HfTiSe4 in P2/m, Ta substituting for Ti, 1 in 4 by DFT (LDA) (remark: doubtful: it includes the strain energy of another functional's geometry) → substitution energy 1.2 eV
zinc-blende BeS in F-43m by DFT (LDA) → calculated width of the largest electronic gap close to E_F 2.924 eV, calculated HOMO-LUMO energy gap ΔE_HL 2.924 eV [measured: band gap = 5.5 eV]
(100) orthorhombic Mg₂Au₃Ag₃ surface in Immm, 9.6 Å film by mBEEF (remark: doubtful) → work function 4.4 eV
TaV2Rh3Ni6 in C2/m by PET-OMat-S (machine-learned potential) → shear modulus (VRH average) 107.0 GPa, VRH Young's modulus 276.2 GPa, frequency of the highest optical mode at Γ in the computed cell 258.7 1/cm, excess enthalpy over a mechanical mixture of P4/mmm VRhNi₂ and P4/mmm TaRhNi₂ 9.206 meV per atom, VRH Poisson's ratio 0.290, speed of sound (longitudinal, polycrystalline) 5.881 km s⁻¹
Cu2ZnGeTe4 in I-42m, Cr substituting for Zn, 1 in 4 by vdW-DF2 (remark: doubtful: it includes the strain energy of another functional's geometry) → substitution energy 1.1 eV
ZrVI6 in P-31m, Te substituting for I, 1 in 18 by DFT (LDA) (remark: not the ground state; doubtful: the moment doesn't fit the electron count, so bands are partly filled on this k-mesh) → M_tot per cell 7.263 μ_B, largest local magnetic moment (spin contribution) 2.603 μ_B
(110) cubic Ca₂PtPd surface in Fm3̄m, 9.7 Å film by DFT-r2SCAN → calculated VBM–CBM gap 0.0 eV
hexagonal Mn₂Ge in P6₃/mmc, Zn on the Ge site (Zn_Ge), 1 in 12 by DFT-PBEsol → substitution energy 0.8 eV